Computed values

Within DFT-PBE, a TiNbO$_{4}$(100) slab [I$\bar{4}$m2] (5.9 Å thick) is found to have an electron work function of 3.72 eV.

Within DFT-PBEsol, the (100) surface of RuAsP [Pmn21] (7.3 Å film) is found to have an electron work function of 4.59 eV.

A sheet of 2H-NbS2 [P63/mmc] (4 layers) was studied in PBE+D3(BJ), where its electron work function equals 6.08 eV.

a ZrCuSiAs(100) slab [P4/nmm] (9.1 Å thick) was studied in DFT-PBEsol, where its electron work function equals 4.56 eV.

Within DFT-PBEsol, the (100) surface of Ta2NbC3 [C2/m] (6.7 Å film) is found to have an electron work function of 3.50 eV.

an YNi$_{2}$Si$_{2}$(100) slab [I4/mmm] (6.0 Å thick) was studied in DFT-r2SCAN, where its electron work function equals 4.25 eV.

Within RPBE, a RuNiSi$_{2}$(110) slab [P4/mmm] (4.1 Å thick) is found to have an electron work function of 4.69 eV.

A 2D sheet of W$_{2}$Zr$_{2}$S$_{6}$TeSe was studied in DFT-r2SCAN (remark: doubtful), where its electron work function equals 5.64 eV.

The (001) surface of eta-AuSn4 [Ccce] (6.7 Å film) was studied in DFT-PBE, where its electron work function equals 3.98 eV.

Within DFT-PBE, a La$_{2}$Ni$_{2}$Ga$_{3}$Al(100) slab [Cmmm] (8.5 Å thick) is found to have an electron work function of 3.73 eV.

Within DFT-PBE, a RhPt(101) slab [P4/mmm] (11.3 Å thick) is found to have an electron work function of 5.39 eV.

a TiVO$_{4}$(010) slab [Pc] (9.1 Å thick) was studied in DFT-PBEsol, where its electron work function equals 5.48 eV.

When RuO2 (P42/mnm) is measured, the work function is 4.95 eV (uniformly oxidised above 600 C). Within DFT-PBE, the (100) surface of RuO2 [P42/mnm] (4.5 Å film) is found to have an electron work function of 5.50 eV.

Within r2SCAN+D3(BJ), a BaCu$_{2}$Ga(11$\bar{2}$0) slab [R$\bar{3}$m] (6.5 Å thick) is found to have an electron work function of 3.02 eV.

The (010) surface of HfZrSi2 [Pmc21] (15.9 Å film) was studied in PW91, where its electron work function equals 3.89 eV.

Within DFT-PBEsol, a Hf$_{2}$Ta$_{3}$C$_{5}$(010) slab [Immm] (9.0 Å thick) is found to have an electron work function of 3.65 eV.